Relaxed structures from a DFT study of the gas-phase silylation HfI4 + SiH2Cl2 → Hf(SiHCl2)I3 + HI

They can include metastable forms and fragments. Learned potentials proposed many of the starting structures.

A free molecule (2 Cl, 1 H, 1 Hf, 3 I and 1 Si atoms, singlet), relaxed in ωB97X-D3(BJ):
8
pbc="F F F"
Hf 1.059 0.061 -0.439
Cl -2.563 1.424 0.858
Si -1.226 -0.122 0.863
H -1.823 -1.19 1.697
Cl -1.257 -0.989 -1.149
I 2.34 -2.25 -0.66
I 2.395 1.422 1.402
I 1.074 1.643 -2.573

The products' complex (2 Cl, 2 H, 1 Hf, 4 I and 1 Si atoms, singlet), relaxed in ωB97X-D3(BJ):
10
pbc="F F F"
Hf 0.321 0.918 0.472
I 0.868 0.489 3.043
I -1.585 2.759 0.687
I 2.482 2.057 -0.661
I 1.641 -1.746 -0.066
Cl -1.486 -2.664 -0.813
Si -1.648 -0.641 -0.375
H 3.102 -1.189 0.333
H -3.077 -0.345 -0.613
Cl -0.618 0.361 -2.008
